Simulation summary

When intermetallic CrPt2Cd (P4/mmm, tetragonal) is calculated with BEEF-vdW, the theoretical band gap is 0.0 eV.
When 18R-tin diselenide (R-3m, rhombohedral) (2 GPa) is calculated with r2SCAN+rVV10, the theoretical band gap is 0.7 eV. Experiment gives SnSe2 (P-3m1) a band gap of 1.0 eV (n-type).
We ran r2SCAN+rVV10 on intermetallic Sc2Pd3Ag (P4mm, tetragonal) (biaxially strained by +2% in the (001) plane, cell otherwise fixed) and found that its theoretical band gap is 0.0 eV.
We ran r2SCAN+rVV10 on cadmium platinum gallium germanide (Cd3PtGa3Ge2) (P-62m, hexagonal) and found that its theoretical band gap is 0.0 eV.
We ran HSE06 on andalusite (Al2SiO5) (8 GPa) and found that its theoretical band gap is 7.0 eV. As measured, Al2SiO5 (andalusite, Pnnm) at ambient pressure has a band gap of 9.2 eV (300 K, normal-incidence specular reflectance).
We ran mTASK on strontium tin oxide (Sr4Sn3O10) (I4/mmm, tetragonal) and found that its theoretical band gap is 3.5 eV.
When a two-dimensional crystal of platinum dioxide is calculated with LDA, the theoretical band gap is 1.6 eV.
When C7F9N (Fdd2, orthorhombic) is calculated with rVV10, the theoretical band gap is 4.3 eV.
When Zn4S2SeTe (Pm) (-0.8% biaxial strain in the (001) plane) is calculated with r2SCAN, the theoretical band gap is 1.2 eV.
We ran SOGGA11-X on SrPb2Hf3O9 (Cmmm) and found that its theoretical band gap is 6.3 eV.
When rubidium magnesium chromium chloride (RbMgCrCl6) (P312, trigonal) (ferromagnetic (10-10) planes stacked antiferromagnetically) is calculated with B3LYP, the theoretical band gap is 4.5 eV.
We ran r2SCAN+rVV10 on intermetallic Ti2Ir (I4/mcm, tetragonal) and found that its theoretical band gap is 0.0 eV.
When ordered Cd0.4Zn0.6Se (I-4m2, tetragonal) (biaxially strained by +3.6% in the (001) plane, cell otherwise fixed) is calculated with RS-DDH, the theoretical band gap is 1.6 eV.
When Ca8Te3SeH8 (C2/m) (on the lattice of Sr8Te3SeH8) is calculated with PBEsol, the theoretical band gap is 1.2 eV.
We ran HSE06 on lithium lutetium iron oxide (LiLu2FeO6) (R-3, rhombohedral) (120° spin-spiral state) and found that its theoretical band gap is 2.6 eV.
We ran r2SCAN on intermetallic Cu7Au (P-6m2, hexagonal) and found that its theoretical band gap is 0.0 eV.
When Si3H12AlN (R3m, rhombohedral) is calculated with GW (G0W0@HSE06), the theoretical band gap is 7.5 eV.
We ran DD-RSH-CAM on C2H2N4O12 (P21/c, monoclinic) (biaxially strained by +2.4% in the (010) plane, cell otherwise fixed) and found that its theoretical band gap is 9.6 eV.
We ran PBEsol on intermetallic Ru6Al5Sn (Cmmm, orthorhombic) (cell parameters taken from Ru6Al5Ge) and found that its theoretical band gap is 0.0 eV.
We ran PBEsol on intermetallic CoCu3 (Cmcm, orthorhombic) (90° spin-spiral state) and found that its theoretical band gap is 0.0 eV.
When GeHf4S7Se3 (P3m1, trigonal) is calculated with rev-vdW-DF2, the theoretical band gap is 0.0 eV.
When Pt5Ag (P4/mmm) (-0.8% biaxial strain in the (100) plane) is calculated with HLE17, the theoretical band gap is 0.0 eV.
We ran LDA on C6H2Br2N2O (P212121) (at 4 GPa) and found that its theoretical band gap is 1.5 eV.
We ran HSE06 on tungsten molybdenum telluride (WMo2Te6) (C2/m, monoclinic) (biaxially strained by +2.4% in the (001) plane, cell otherwise fixed) and found that its theoretical band gap is 0.0 eV.
We ran AM05 on iron carbide (R-3c, rhombohedral) (uud state) and found that its theoretical band gap is 0.0 eV. As measured, Fe3C (Pnma) has a band gap of 0 eV (a metal, no gap).
When C9H5N (P-1, triclinic) (2 GPa) is calculated with HISS, the theoretical band gap is 4.1 eV.
We ran GW (G0W0@HSE06) on Li2CaGeSe4 (I-42m) (on the lattice of Li2PbGeSe4) and found that its theoretical band gap is 2.8 eV.
When intermetallic HfFe4Co (F-43m, cubic) is calculated with r2SCAN, the theoretical band gap is 0.0 eV.
We ran B3PW91 on trirutile zinc tantalate (biaxially strained by +1.5% in the (100) plane, cell otherwise fixed) and found that its theoretical band gap is 4.6 eV. Measurements on unstrained ZnTa2O6 (Pbcn) find a band gap of 4.36 eV.
We ran PBEsol on Li2HgSiS2Se2 (Fmm2, orthorhombic) and found that its theoretical band gap is 1.3 eV.
When intermetallic PtNi2In4 (R-3m, rhombohedral) (-1.5% strain applied along the [0001] axis) is calculated with PBEsol+DMFT, the theoretical band gap is 0.0 eV.
We ran GAM on Hg3SSe2 (P3m1, trigonal) (+1% strain applied along the [0001] axis) and found that its theoretical band gap is 0.0 eV.